First-principles data

lutetium copper oxide LuCuO3 (space group Pnma, no. 62); r2SCAN+U+rVV10; energy of formation: -2.3 eV/atom
LiZrPdIn (space group F-43m); DFT-r2SCAN; energy of formation: -0.6 eV/atom
MgGa2As2Se4 (space group R-3m); r2SCAN+rVV10; energy of formation: -0.7 eV/atom
boron oxide (space group Aea2, no. 41); DFT-HSE06; energy of formation: -2.4 eV/atom; vs experimental value: B2O3 (phase not stated): formation enthalpy -2.6193 eV/atom (298 K)
Ba4As2Se (space group I-42d); r2SCAN+rVV10; energy of formation: -1.7 eV/atom
copper magnesium scandium telluride CuMg2ScTe4 (space group I-42m, no. 121); r2SCAN+rVV10; energy of formation: -0.9 eV/atom
ThZr2GeO8 (space group Cm, no. 8); DFT-r2SCAN; energy of formation: -3.3 eV/atom
Zr3Al2SiC5 (space group P63mc); r2SCAN+rVV10; energy of formation: -0.5 eV/atom
Si5C4 (space group I41/amd, no. 141), spin polarisation off; DFT-r2SCAN; energy of formation: -0.1 eV/atom
Li2Si (space group Pnma); DFT-r2SCAN; energy of formation: -0.2 eV/atom
Li3TeF (space group Pm-3m, no. 221); DFT-HSE06; energy of formation: -1.9 eV/atom
CaAgTeF (space group P4/nmm); DFT-r2SCAN; energy of formation: -2.1 eV/atom
Pb2LaMo3O12 (space group P-1); r2SCAN+U; energy of formation: -2.2 eV/atom
Al2O3 (space group Pbcn); DFT-r2SCAN; energy of formation: -3.2 eV/atom; vs experimental value: Al2O3 (corundum, R-3c): formation enthalpy -1675.7 kJ/mol (single crystal, 298.15 K, combustion calorimetry)
molybdenum ruthenium boride MoRuB (space group Pmma, no. 51); DFT-r2SCAN; energy of formation: -0.3 eV/atom
Cu2CdSiTeSe3 (space group Cm, no. 8); r2SCAN+rVV10; energy of formation: -0.4 eV/atom